Calculations on the gas-phase dissociative ionization e⁻ + BH3(CO) → BH2(CO) + H⁺ + 2 e⁻ with CCSD(T)//ωB97X-D3(BJ) (remark: not checked against measurements) yield a thermodynamic threshold energy at 0 K of 16.94 eV. Calculations on C14 LaOs₂ (geometry optimized at the r²SCAN level) with HSE yield an average Fermi velocity of 4.11 ×10⁵ m/s. With rev-vdW-DF2, we obtain for an ordered monolayer of the thiol C6H5F9S (R-SH → RS* + ½ H2, R = 1H,1H,2H,2H-perfluorohexyl) on pristine W(110) (3.54 × 10¹⁴ molecules/cm², 1 per cell) (remark: not checked against measurements) an energy change per molecule on reaction of the gas with the uncoated surface (negative if energy is released) of -2.74 eV, a grafting energy per unit area from the vapour onto the ungrafted surface (negative = favourable) of -9.7 eV/nm² and a bare-substrate work function of 5.11 eV. Calculations on the second intermediate in the aqueous cleavage of the Sn-N bond of Sn(OH)3-NHSn(OH)3 (a cluster model of the oxidised surface of a nitride of Sn) by HF2⁻ (3 further explicit waters, etchant at 1 mol/L, a path on which the metal first binds the new group; at this point: with the bond whole and a new group other than water on the metal) with ωB97M-V/SMD//B3LYP-D4 yield a Wiberg bond index (WBI) for the Sn-N bond to the departing group of 0.44, a central Sn atomic charge (IAO) of 2.00 e and a leaving N atom charge (IAO) of -0.96 e. With DD-PBE0 on HSE06 geometries, we obtain for Ge on Si's site next to P on Si's site in α-quartz SiO2 (P3221) (charge 0, spin 1/2, about C1 symmetry) (remark: this charge is never the stable one) a total spin population on the Ge atoms of 0.51 electrons, a total spin population on the O atoms of 0.47 electrons, a total spin population on the P atoms of 0.01 electrons and a total spin population on the Si atoms of 0.01 electrons. Calculations on Sr substituting for Ga in monoclinic gallium oxide (charge -1, on the Ga site with 6 O at 1.94 to 2.07 Å, atom: Ga with 4 O at 1.78 to 1.86 Å, 3.4 Å from the defect) with r2SCAN ΔSCF (remark: such values missed their lab check, which had only other elements) yield a Ga 2p BE shift referenced to the same crystallographic site in the pristine host of -0.50 eV, a Ga 2p XPS chemical shift vs. the mean of all gallium sites in the defect-free crystal of -0.45 eV, an initial-state component of the gallium 2p XPS chemical shift, referenced to the same crystallographic site in the defect-free host of -0.49 eV and a final-state term of the Ga 2p CLS (referenced to the equivalent site in the defect-free bulk) of -0.01 eV. Calculations on Ta substituting for In in indium gallium zinc oxide (R3m) (modeled as ordered, charge state q = +2) with GGA-PBEsol (remark: its small supercell probably lowers the symmetry) yield a separation between the tantalum atom and each of its 3 nearest oxygen atoms of 1.99 angstrom, a force constant k of the Ta–O stretch (3 nearest O atoms) of 7.9 eV/Å², an interatomic distance r between Ta and its 4th–5th closest O atoms of 2.04 angstrom, a k_stretch(Ta–O) for the 4th–5th nearest O of 4.8 eV/Å², a d(Ta–O) for the 6th nearest O atom of 2.06 angstrom and a Ta–O stretching force constant for the 6th nearest O atom of 3.9 eV/Å². Calculations on a free-standing (110) film of 10 cation layers cut from monoclinic (P21/c) HfO2 (bare) with r2SCAN+rVV10 (remark: not checked against measurements; the k-mesh can miss a band edge) yield an average ionization potential of the two surfaces of 6.09 eV, a depth of the conduction band minimum below the vacuum level, averaged over both faces of 1.77 eV and a calculated bandgap (counting any surface states) of 4.3 eV.